| Crystal | Symmetry | Theory | Result | measured |
|---|---|---|---|---|
| Pd2SrSi2 | I4/mmm, tetragonal | PBEsol, fully quasi-harmonic | mean linear thermal expansion at 300 K in the full quasi-harmonic approximation by PBEsol 14.6 10⁻⁶/K | - |
| AlPt2Mg2 | I4/mmm, tetragonal | r2SCAN | volume 16.0 Å³/atom | - |
| Al3PdLa3Ge2 | P-62m, hexagonal | phonons alone in PBEsol, at 300 K | mean free path of electrons at 300 K 3.8 nm | - |
| Bi3Ac4Po | Pm-3m, cubic | PBEsol with the coupling to phonons | Sommerfeld coefficient γ 6.66 mJ/(mol K²) | - |
| bismuth tantalate | C2/c, monoclinic | an optimally tuned hybrid with spin-orbit coupling | calculated band gap 3.96 eV | BiTaO4 (phase not stated): band gap = 2.7 eV |
| CsGeIBr2 | P212121 | r2SCAN+rVV10 | formation energy -1.12 eV/atom | - |
| Au3RbCs2P2 | R-3m, rhombohedral | r2SCAN+rVV10 | net magnetic moment 0.00 μB/atom | - |
| Nb2LiB2 | P4/mbm, tetragonal | PBEsol with the coupling to phonons | Sommerfeld coefficient γ 8.85 mJ/(mol K²) | - |
| SnBi2Te4 | R-3m, rhombohedral | HSE06 | calculated least direct gap 0.64 eV | - |
| InTl2Br2Cl | P-3m1, trigonal | r2SCAN | electronic permittivity 5.98 | - |
| Pb2SrO3 | P2_13, cubic | r2SCAN | density 6.99 g/cm³; energy above competing phases 159 meV/atom; cohesive energy 4.32 eV/atom | - |
| BaTb2MgO5 | Immm | r2SCAN | formation energy -3.44 eV/atom | - |